Simulation summary

Q: What does r2SCAN+rVV10 give for polar o-Hf₀.₅Zr₀.₅O₂ with 3.12% of the cations replaced by Mg and 1.56% of the O sites left vacant as compensation (on a (001) polar-phase template at +3% epitaxial strain, in its own energetically favored orientation, one Zr₁₆Hf₁₅MgO₆₃ quasirandom configuration)?
A: The Q_Bader(Mg), mean is 1.77 e, the Q_Bader(Hf), mean is 2.73 e, the Q_Bader(Zr), mean is 2.69 e and the Q_Bader(O), mean is -1.36 e.

Q: What does r2SCAN+rVV10 give for the P21/c monoclinic phase of Hf₀.₂₅Zr₀.₇₅O₂ with Mg dopants at 6.25% of cation sites and charge-neutralizing O vacancies at 3.12% of sites (zero stress, one Zr₂₃Hf₇Mg₂O₆₂ special quasirandom structure (SQS))?
A: The Q_Bader(Mg), mean is 1.77 e, the Q_Bader(Zr), mean is 2.67 e, the Q_Bader(Hf), mean is 2.72 e and the Q_Bader(O), mean is -1.36 e.

Task: estimate the r2SCAN+rVV10 result for Pbcn-phase Hf₀.₅Zr₀.₅O₂ with Mg and W substituting 3.12% and 3.12% of the cations, respectively (zero stress, one Hf₁₅Zr₁₅MgWO₆₄ special quasirandom structure (SQS)).
Answer: Q_Bader(Mg), mean 1.77 e, Q_Bader(Hf), mean 2.73 e, Q_Bader(Zr), mean 2.70 e, Q_Bader(W), mean 3.18 e and Q_Bader(O), mean -1.35 e

Q: What does r2SCAN+rVV10 give for m-phase ZrO₂ (P21/c), Mg dopant at 3.12% of cation sites, O vacancies at 1.56% (charge-compensating) and 1.56% (uncompensated) of O sites (zero stress, one Zr₃₁MgO₆₂ special quasirandom structure (SQS))?
A: The Q_Bader(Mg), mean is 1.77 e, the Q_Bader(Zr), mean is 2.64 e and the Q_Bader(O), mean is -1.35 e.